H<sub>3</sub>Li<sub>2</sub>Na (P-3m1), +1% [11-20] uniaxial strain; DFT (PBEsol); static dielectric constant 12.7
Cd<sub>2</sub>MnS<sub>3</sub> (I-4m2); hybrid DFT (HSE06); largest spin moment on one atom 4.182 μB
InLi<sub>2</sub>O<sub>4</sub>Y (I-4m2); DFT (r2SCAN); mean electron effective mass 0.41 m_e
Bi<sub>2</sub>KLiO<sub>6</sub> (R32); DFT (PBE) (remark: doubtful: it includes the strain energy of another functional's geometry); formation energy -1.07 eV/atom
zinc-blende NV; DFT (PBE) (remark: not the ground state); density 4.904 g/cm³; mean distance to the nearest neighbour 1.926 Å; lattice constant a 4.447 Å; shortest distance from V to another atom 1.926 Å; vs observed: NV (rocksalt, Fm-3m): density 6.04 g/cm³ (X-ray density)
TiMoN2 (P-6m2), at 3 GPa; DFT (PBE); lowest optical phonon at the zone centre (negative if imaginary) 237.6 cm⁻¹
CrN<sub>3</sub>TaTi (P-3m1); DFT-LDA; net magnetic moment 0.32 μB/atom
β-Sn3N4 (P63/m); HSE06@PBE; computed band gap 1.30 eV; vs observed: Sn3N4 (γ, spinel, Fd-3m): band gap 1.6 eV (direct, approximate)